Calculated properties

## Cl-terminated Si(100)-(2×1) (one Cl per dimer atom), etch step (*Si)2(*SiCl)SiCl + CF3(g) → (*Si)2SiCl(CF3) + *SiCl• (CF3• breaking the Si-Si dimer bond), 1.18 nm² cell
transition-state theory on HSE06-D3(BJ)//r2SCAN+rVV10 results
remark: this method missed its lab check on barriers; a lower path may exist; semilocal DFT tends to lower or remove radicals' barriers
log10 of the rate of passage through the TS in s⁻¹ per free site from the gas-phase reactant at 1 Torr and 25 °C: -13.0
log10 of the rate of passage through the TS in s⁻¹ per free site from the gas-phase reactant at 1 Torr and 250 °C: -6.8
log10 of the rate of passage through the TS in s⁻¹ per free site from the gas-phase reactant at 1 Torr and 600 °C: -3.3
log₁₀[k(25 °C)/s⁻¹] for reaction from the adsorbed complex: -4.7
log₁₀[k(250 °C)/s⁻¹] for reaction from the adsorbed complex: 2.0

## clean Si(001) 2×1 surface terminated by two atomic layers of Ge, reaction SiH3CH3(g) → SiH2CH3* + H* (dissociative adsorption) at the two atoms of one dimer (bare Ge and bare Ge), 2.36 nm² cell
transition-state theory on HSE06-D3(BJ)//r2SCAN+rVV10 results
remark: r2SCAN+rVV10 missed its lab check on barriers; a lower path may exist
log rate (base 10, s⁻¹ per free site) with the gas at 1 Torr as the initial state, at 400 °C: 0.8
log rate (base 10, s⁻¹ per free site) with the gas at 1 Torr as the initial state, at 600 °C: 1.2
log rate (base 10, s⁻¹ per free site) with the gas at 1 Torr as the initial state, at 800 °C: 1.5
log rate (base 10, s⁻¹ per free site) with the gas at 1 Torr as the initial state, at 1000 °C: 1.7
lg(k/s⁻¹), adsorbed state → TS, at 400 °C: 7.2
lg(k/s⁻¹), adsorbed state → TS, at 600 °C: 8.3

## α-cristobalite SiO2(101) with a single-silanol surface concentration of 4.9 × 10¹⁴ cm⁻², reaction O-Pd(acac)* + H2 → O-PdH* + Hacac (co-reactant's ligand exchange; following O-H* + Pd(acac)2 → O-Pd(acac)* + Hacac; the grafted Pd is bonded to one O and one OH of the surface), 1.63 nm² cell
transition-state theory on HSE06-D3(BJ)//r2SCAN+rVV10 results
remark: r2SCAN+rVV10 missed its lab check on barriers; the products lie above the transition state
lg(r/s⁻¹) per vacant site for reaction from the gas phase at 100 °C and 1 Torr: -10.2
lg(r/s⁻¹) per vacant site for reaction from the gas phase at 200 °C and 1 Torr: -7.3
lg(r/s⁻¹) per vacant site for reaction from the gas phase at 300 °C and 1 Torr: -5.3
lg(r/s⁻¹) per vacant site for reaction from the gas phase at 400 °C and 1 Torr: -3.9

## β-Si3N4(0001) with 6.0 F and 6.0 NH per nm², etch step H(g) → H (on the site's own Si), with the surface's N-Si parted (the first reaction of H• near the Si-N back bond (to *NH) of (*N)2(*NH)SiF), 1.50 nm² cell
transition-state theory on RPBE//r2SCAN+rVV10 results
remark: r2SCAN+rVV10 missed its lab check on barriers; a lower path may exist; another bond may react more easily; semilocal DFT tends to lower or remove radicals' barriers; the saddle may be that of another motion
log10 of the rate of passage through the TS in s⁻¹ per free site from the gas-phase reactant at 1 Torr and 25 °C: -17.3
log10 of the rate of passage through the TS in s⁻¹ per free site from the gas-phase reactant at 1 Torr and 250 °C: -8.0
log10 of the rate of passage through the TS in s⁻¹ per free site from the gas-phase reactant at 1 Torr and 600 °C: -3.1